- hexagonal InGaSe₃ (space group P6₃/mmc, #194): PET-MAD-S 1.6+D3(BJ) (machine-learned potential) lowest optical phonon at the zone centre (negative if imaginary) -131.8 cm⁻¹